Simulation summary

chlorine-terminated Si(001)-2×1 surface, in-plane strain +1.5% (positive = tensile), reaction SiH4(g) + Cl* → H* + SiH3Cl(g) (exchange with a surface group; the two bonds swap partners) at a surface Si atom, slab model with a 2.44 nm² lateral cell / transition-state theory on ωB97M-V//r²SCAN+rVV10 with a CCSD(T) cluster correction (remark: not checked against measurements) / log10 of the rate of crossing the barrier in s⁻¹ (from the gas at 1 Torr, per free site, 400 °C) -8.9 / log10 of the rate of crossing the barrier in s⁻¹ (from the gas at 1 Torr, per free site, 600 °C) -6.1 / log10 of the rate of crossing the barrier in s⁻¹ (from the gas at 1 Torr, per free site, 800 °C) -4.3 / log10 of the rate of crossing the barrier in s⁻¹ (from the gas at 1 Torr, per free site, 1000 °C) -3.1
amorphous SiO2 with 4.1 F per nm², etch step (*O)2SiF2 + COF2(g) → (*O)SiF3 + *OCOF (COF2 breaking the Si-O back bond), at the Si that starts bonded to F at 1.56, F at 1.58, O at 1.60 and O at 1.61 Å, whose 1.61 Å bond breaks, 1.45 nm² cell / transition-state theory on HSE06-D3(BJ)//r²SCAN+rVV10 (remark: r2SCAN+rVV10 missed its lab check on barriers; one patch of a glass that a learned potential made; one site of one small amorphous model; the surface is metastable, as it has a lower form) / log10 of the rate of crossing the barrier in s⁻¹ (from the gas at 1 Torr, per free site, 25 °C) -28.3 / log10 of the rate of crossing the barrier in s⁻¹ (from the gas at 1 Torr, per free site, 250 °C) -15.9 / log10 of the rate of crossing the barrier in s⁻¹ (from the gas at 1 Torr, per free site, 600 °C) -9.0 / log10 of the rate constant of crossing the barrier in s⁻¹ (from the adsorbed state, 25 °C) -22.3 / log10 of the rate constant of crossing the barrier in s⁻¹ (from the adsorbed state, 250 °C) -8.1 / log10 of the rate constant of crossing the barrier in s⁻¹ (from the adsorbed state, 600 °C) -0.6
clean Ge(3 ML)/Si(001)-(2×1), reaction SiHCl3(g) → SiHCl2* + Cl* (dissociative adsorption; the two halves go to the two atoms of one dimer) at whichever two nearby dimer atoms give the lowest path (bare Ge and bare Ge), slab model with a 2.36 nm² lateral cell / transition-state theory on r²SCAN+rVV10 (remark: this method missed its lab check on barriers) / log10 of the rate of crossing the barrier in s⁻¹ (from the gas at 1 Torr, per free site, 400 °C) 0.2 / log10 of the rate of crossing the barrier in s⁻¹ (from the gas at 1 Torr, per free site, 600 °C) 0.4 / log10 of the rate of crossing the barrier in s⁻¹ (from the gas at 1 Torr, per free site, 800 °C) 0.6 / log10 of the rate of crossing the barrier in s⁻¹ (from the gas at 1 Torr, per free site, 1000 °C) 0.8 / log10 of the rate constant of crossing the barrier in s⁻¹ (from the adsorbed state, 400 °C) 8.6 / log10 of the rate constant of crossing the barrier in s⁻¹ (from the adsorbed state, 600 °C) 9.3